Computed values

| Compound | Space group | Case | Theory | Volume [A^3/atom] |
|---|---|---|---|---|
| tetragonal In5 Li1 S4 Se4 | P4̄2m | uniaxially strained by +2% along [110] | PET-OMAD-S (machine-learned potential) | 26.2 |